crystal, space group, system, theory, average displacement of first-nearest-neighbor atoms away from the defect site [Å], maximum host-atom displacement [Å]
Mg2ScPd3, P4/mmm, "neutral Mg vacancy, 48-atom cell", r2SCAN, -0.025, 0.128
Sc3HfPt12, P4/mmm, "neutral Sc vacancy (site 1 of 2), 32-atom cell", r2SCAN, -0.050, 0.130